- rhombohedral Bi2 O3 (No. 160): MACE-MPA-0 (machine-learned potential) (remark: doubtful: it includes the strain energy of another functional's geometry) enthalpy of formation -1.26 eV atom⁻¹; vs experimental value: Bi2 O3 (P21/c): formation enthalpy -577 kJ/mol (298 K)
- CrZr2NbN4 (I-4m2), spins alternating (001) planes: r2SCAN meta-GGA net magnetic moment μ 0.00 μB per atom